* amorphous InZnO_x (In/Zn = 1/5), O atom (bonded to 2 In and 2 Zn; 2.84 Å from the defect) at interstitial H (charge -1; as H on metal; nearest metals Zn at 1.7 Å, Zn at 1.7 Å, Zn at 2.6 Å, In at 2.6 Å and In at 3.3 Å): HSE06 on r²SCAN geometries (remark: such values missed their lab check; a learned potential made the glass; usually not the lowest form at this charge) electric quadrupole coupling constant C_Q of the O-17 nucleus -2.59 MHz
* cubic boron phosphide, Y dopant on a B site, charge state +2, off-center Y, free-carrier scattering neglected: r²SCAN + T-matrix and Boltzmann transport (remark: this method missed its lab check on dopants that give free carriers; rough, as its electronic state depends on the k-points; rough, as an atom is too loosely held to be harmonic; sensitive to a small gap between the defect's levels; its structure depends on the supercell's size) concentration of defects at which the phonon thermal conductivity at room temperature falls by 10% 9.2e+17 cm^-3, concentration of defects at which the phonon thermal conductivity at room temperature falls by 50% 1.6e+19 cm^-3